According to DFT-PBEsol, the step edge parallel to [-12-10] between (10-10) terraces of cobalt (Co) (space group P63/mmc, No. 194) (vicinal surface: (20-21), unreconstructed, step height: one layer, terrace width: 7.9 Å, terrace termination: short d12, edge termination: lowest PBEsol energy, min. CN: 8 (Co)) has a reduction in step energy per period due to relaxation of 5 meV, a number of extra broken bonds per step period relative to the terraces (2.92 Å cutoff) of 1, a unit cell length along the step edge of 2.45 Å and a step height of 2.13 Å.